Calculated properties

formula	space group	system	method	result
rhombohedral Hg₅S₂SeTe₂	R3m, No. 160	-	DFT-PBEsol	lowest Γ-point phonon frequency excluding acoustic modes (imaginary reported as negative) 16.00 cm-1
Al2Ge2O7	C2/m	-	DFT-PBEsol	lowest Γ-point phonon frequency excluding acoustic modes (imaginary reported as negative) -96.00 cm-1; average high-frequency dielectric constant 3.441; isotropically averaged refractive index n(λ → ∞) 1.855
BaCdAg2Zn	F222	-	DFT-HSE06	lowest Γ-point phonon frequency excluding acoustic modes (imaginary reported as negative) 49.15 cm-1
orthorhombic Al₃Ga₂PAs₄	Imm2, No. 44	-	DFT-PBEsol	lowest Γ-point phonon frequency excluding acoustic modes (imaginary reported as negative) 65.34 cm-1
tetragonal GaAl₃N₂Sb₂	P4̄m2, No. 115	-	PET-MAD-S 1.6 (machine-learned potential)	lowest Γ-point phonon frequency excluding acoustic modes (imaginary reported as negative) -29.89 cm-1
tetragonal InTaO₄	I4₁/a, No. 88	lattice parameters set to BiTaO₄ values	DFT-HSE06	lowest Γ-point phonon frequency excluding acoustic modes (imaginary reported as negative) -63.06 cm-1
tetragonal Ti₄HfC₄	I4/m, No. 87	-	DFT-HSE06	lowest Γ-point phonon frequency excluding acoustic modes (imaginary reported as negative) 152.5 cm-1
Mo2BSn	P63/mmc	-	DFT-PBEsol	lowest Γ-point phonon frequency excluding acoustic modes (imaginary reported as negative) 78.26 cm-1; basal-plane resistivity due to electron-phonon scattering at room temperature 29.30 μΩ·cm; 300 K lattice-scattering resistivity along c 38.91 μΩ·cm; λ_ep 0.624; conduction-electron mean free path at room temperature 3.726 nm
rhombohedral Sc₂InBN₄	R3m, No. 160	-	DFT-r2SCAN	lowest Γ-point phonon frequency excluding acoustic modes (imaginary reported as negative) -568.7 cm-1; average high-frequency dielectric constant 9.893; isotropically averaged refractive index n(λ → ∞) 3.145
LiRuF6	P312	+2% biaxial strain in the (11-20) plane	DFT-PBEsol	lowest Γ-point phonon frequency excluding acoustic modes (imaginary reported as negative) 107.7 cm-1
NaIF2	P63/mmc	-	DFT-r2SCAN	lowest Γ-point phonon frequency excluding acoustic modes (imaginary reported as negative) -67.13 cm-1
orthorhombic Ag₈CuNi	Cmmm, No. 65	-	PET-OMAD-S (machine-learned potential)	lowest Γ-point phonon frequency excluding acoustic modes (imaginary reported as negative) 74.93 cm-1